Simulation summary

HSE06-D3(BJ)//r2SCAN+rVV10 run on H-covered Si₀.₅Ge₀.₅(100) surface (2×1, 1 H on each dimer atom), etch step (*GeH)(*Si)2SiH + Cl2(g) → (*Si)2SiHCl + *GeHCl (Cl2 breaking the Si-Ge dimer bond), at the Si that starts bonded to H at 1.49, Si at 2.35, Si at 2.36 and Ge at 2.46 Å, whose 2.46 Å bond breaks, 1.22 nm² cell (remark: r2SCAN+rVV10 missed its lab check on barriers; a lower path may exist; for an etchant aimed at that atom, though a free one may go elsewhere; one random arrangement of the alloy; the molecule's second half may instead land elsewhere or escape) finished: reverse barrier = 3.51 eV